First-principles data

Formula; Symmetry; System; Method; Remark; Net magnetic moment [μB/atom]
Ir2ErSi2; I4/mmm, No. 139; -; r2SCAN+SOC; -; 0.55
VSiSb; P4/nmm; (100) surface, 3.5 Å film; r2SCAN+rVV10; -; 0.66
VInCsCl6; P312, No. 149; (11-20) surface, 13.0 Å slab; DFT-LDA; not the ground state; 0.33
NiRh3; Pm-3m, No. 221; (111) surface, 10.7 Å slab; r²SCAN; -; 0.77
CdI2-type VBr2; P-3m1; sheet, 1 layer; DFT-LDA; not the ground state; 1.00
CoRhCaP2; I-4m2, No. 119; (100) surface, 3.9 Å slab; GGA-PBEsol; -; 0.00
TaCrF6; P4/mmm, No. 123; -; r²SCAN; -; 0.24
CoZr2S4; Cm, No. 8; (010) surface, 8.9 Å slab; HSE12s; -; 0.22
Cu3Au-type Pd3Mn; -; (111) surface, 11.1 Å slab; MVS; -; 1.23
PtFe2; I4_1/amd, No. 141; -; GGA-PBEsol; -; 1.91
Ta2Nb5Co6; R-3m; (10-11) surface, 4.2 Å film; r²SCAN; -; 0.52
Co5TaTi6; Immm, No. 71; -; r²SCAN; -; 0.23